Computed values

* LiNiO6Cl (P312): PBE (remark: doubtful) relative permittivity ε_r (electronic contribution, averaged over directions) 7.403
* CsRbIn2BrCl5 (Imm2): HSE06@PBE theoretical E_g^dir 2.347 eV
* Mo6PtAl (Pm-3, #200): MACE-MPA-0 (machine-learned potential) Voigt–Reuss–Hill shear modulus 90.74 GPa, VRH Young's modulus 244.5 GPa, elastic tensor component C11 447.5 GPa, elastic tensor component C12 175.6 GPa, elastic tensor component C44 68.86 GPa
* AuCuSn2 (R-3, #148), under biaxial strain of -1% in the (0001) plane: PW91 near-Fermi-level density of states (DOS, window half-width ≈ 0.4 eV) 0.346 states/eV per atom, total energy per atom referenced to zero strain 1.531 meV/atom, ⟨σ_∥⟩ (tension positive) -1.162 GPa
* NiO (Fm-3m, #225), under biaxial strain of -2% in the (110) plane: PBE near-Fermi-level density of states (DOS, window half-width ≈ 0.2 eV) 0.586 states/eV per atom, avg. Fermi velocity v_F 3.029 10⁵ m/s, spin polarisation near the Fermi level 4.38 %, maximum local spin moment 1.416 μB, total energy per atom referenced to zero strain 5.257 meV/atom, ⟨σ_∥⟩ (tension positive) -4.595 GPa [expt.: unstrained NiO (Fm-3m): ordered moment = 1.93 μB (for Ni)]
* MnFeNi2 (Pmmm, #47): PET-OMat-S (machine-learned potential) (remark: doubtful: it relaxed to a cell whose proportions differ from the given one's by over 8%) mean atomic volume 12 Å3/atom
* rhombohedral KNbO3 (R3m, #160), -0.5% strain applied along the [11-20] axis: HSE06@PBE theoretical E_g^dir 5.108 eV
* V2Te3 (R-3, #148), (0001) biaxial strain, ε_∥ = +2%, ε_⊥ = 0: PBE near-Fermi-level density of states (DOS, window half-width ≈ 0.2 eV) 1.016 states/eV per atom, spin polarisation near the Fermi level 94.76 %, maximum local spin moment 2.083 μB, total energy per atom referenced to zero strain 6.765 meV/atom, ⟨σ_∥⟩ (tension positive) 2.072 GPa